Simulation summary

1. chalcopyrite magnesium germanium arsenide, fixed MgSiAs2 cell: DFT (PBEsol) mean nearest-neighbor separation 2.443 Å, mean distance d_avg of the 4 nearest atoms from the Ge site 2.401 Å
2. Cu6SeS5 (Cm), -0.8% biaxial strain in the (010) plane: DFT (PBEsol) (remark: doubtful) mean in-plane normal stress in the tension-positive convention -1.091 GPa
3. HfSi5N8 (I-4, #82): r2SCAN meta-GGA calculated bandgap 4.0 eV
4. TiMoN2 (P63/mmc): DFT (PBEsol) (remark: doubtful: it includes the strain energy of another functional's geometry) formation enthalpy -1.1 eV/atom